DFT results

tetragonal TaNbN$_2$ in P4/mmm, #123 was studied in r2SCAN (remark: doubtful), where its electronic density of states near the Fermi level (within about 0.2 eV) equals 0.464 states/eV per atom.
A two-dimensional (2D) nanosheet of WTe$_2$ (+2% biaxial strain in its plane) was studied in PBEsol, where its IP equals 4.83 eV.
tetragonal CuMnO$_2$ in P4/mmm, #123 was studied in PBE, where its a equals 2.907 Å, its c-axis lattice parameter equals 4.984 Å, its mass per unit volume equals 5.934 g/cm^3, its mean nearest-neighbour distance equals 2.055 Å, its shortest center-to-vertex distance in the Cu coordination polyhedron equals 2.055 Å and its maximum first-shell bond length around copper equals 2.055 Å. As measured, CuMnO2 (crednerite, C2/m) has a density of 5.3 g/cm³.
Within PET-OMat-S (machine-learned potential), orthorhombic TaMo in Cmmm, #65 (+1.5% biaxial strain in the (100) plane) (remark: without LO-TO splitting) is found to have an ω$_{max}$(Γ) of 197 cm⁻¹.
Within PBEsol, monoclinic ZrGeSiO$_6$ in P2, #3 (remark: doubtful) is found to have a hole effective mass (harmonic mean over directions) of 2.442 mₑ.
tetragonal PdNiGe in P4/nmm, #129 (+3% biaxial strain in the (001) plane) was studied in PBEsol, where its electronic density of states near the Fermi level (within about 0.2 eV) equals 0.184 states/eV per atom, its elastic strain energy equals 18.25 meV per atom and its avg. in-plane stress (+ = tension) equals 7.055 GPa.
Within LAK, tetragonal HfVN$_2$ in P4/mmm, #123 (on the lattice of HfNbN2) is found to have a magnetic moment of 0.56 μB per atom.
Within LDA, tetragonal NaLaVO$_4$ in I4mm, #107 (no spin) is found to have a calculated band-gap energy of 0.00 eV.
Within PBEsol, RuNiGeSi in Pm (-3% biaxial strain in the (001) plane, other dimensions held) (remark: doubtful) is found to have an electronic density of states near the Fermi level (within about 0.2 eV) of 0.286 states/eV per atom.
Within PBE, hexagonal Tb$_{10}$CoCd$_3$ in P6$_3$/mmc, #194 is found to have an a of 9.640 Å and a c-axis lattice parameter of 9.775 Å.
Within TPSS, orthorhombic TiWSi$_4$ in Amm2, #38 (-1.2% biaxial strain in the (001) plane) is found to have an electronic density of states near the Fermi level (within about 0.2 eV) of 0.545 states/eV per atom, an elastic strain energy of 4.178 meV per atom and an avg. in-plane stress (+ = tension) of -3.711 GPa.
CsCl-type MnHg was studied in PBE, where its a equals 3.310 Å, its mass per unit volume equals 11.71 g/cm^3 and its mean nearest-neighbour distance equals 2.866 Å. When MnHg (Pm-3m) is measured, a = 3.315 Å (CsCl type).
Within SCAN, rhombohedral Na$_2$SnMoO$_6$ in R-3, #148 is found to have a hole effective mass (harmonic mean over directions) of 3.084 mₑ.
Within LDA, tetragonal SrCaRu$_2$O$_6$ in I-42m, #121 is found to have an a of 5.453 Å, a c-axis lattice parameter of 7.587 Å, a mass per unit volume of 6.269 g/cm^3 and a mean nearest-neighbour distance of 2.032 Å.
Within PBE, InP in R-3m is found to have a ΔH$_f$ of -0.13 eV/atom. In the lab, InP (F-43m) shows a formation enthalpy of -88.7 kJ/mol (298 K).
monoclinic Cu$_6$SnMoS$_8$ in Pm, #6 (+1% biaxial strain in the (001) plane, other dimensions held) was studied in PBEsol, where its mean nearest-neighbour distance equals 2.278 Å, its shortest center-to-vertex distance in the Sn coordination polyhedron equals 2.432 Å and its maximum first-shell bond length around tin equals 2.440 Å.